Computed values

[rigid-ion Morse (force field)] NiCoO2 (space group #166) (remark: without LO-TO splitting): highest phonon wavenumber at q = 0 (without LO–TO splitting) = 815 1/cm
[r2SCAN] CsBrF2 (space group P63/mmc) (remark: without LO-TO splitting): highest phonon wavenumber at q = 0 (without LO–TO splitting) = 495 1/cm